Simulation summary

Calculations on AgTeO2(NO3) (space group Pbcn) with DFT-HSE06 yield a computed least direct gap of 3.61 eV, a computed band gap with spin-orbit coupling of 3.54 eV and a computed least direct gap with spin-orbit coupling of 3.54 eV.

Calculations on monoclinic P<sub>11</sub>H<sub>3</sub> (space group No. 8) with DFT-HSE06 yield a computed least direct gap of 2.08 eV and a computed band gap with spin-orbit coupling of 2.08 eV.

With DFT-HSE06, we obtain for rhombohedral CsBe<sub>2</sub>PuF<sub>8</sub> (space group No. 155) a computed least direct gap of 3.76 eV.

Calculations on C2 N4 Na1 Sc1 (space group Pbcn) with DFT-r2SCAN yield a computed least direct gap of 3.53 eV.

With r²SCAN+rVV10, we obtain for orthorhombic K<sub>2</sub>OsCOBr<sub>5</sub> (space group No. 62) a computed least direct gap of 0.98 eV and a computed band gap with spin-orbit coupling of 0.83 eV.

With r²SCAN+U, we obtain for SrCdCo2F8 (space group Cmmm) a computed least direct gap of 3.54 eV.

Calculations on CsLi2I2Cl (space group Cmcm) with DFT-HSE06 yield a computed least direct gap of 5.26 eV, a computed band gap with spin-orbit coupling of 4.97 eV and a computed least direct gap with spin-orbit coupling of 4.97 eV.

With DFT-HSE06, we obtain for orthorhombic Au<sub>4</sub>AtCl<sub>3</sub> (space group No. 35) a computed least direct gap of 2.09 eV, a computed band gap with spin-orbit coupling of 1.67 eV and a computed least direct gap with spin-orbit coupling of 1.67 eV.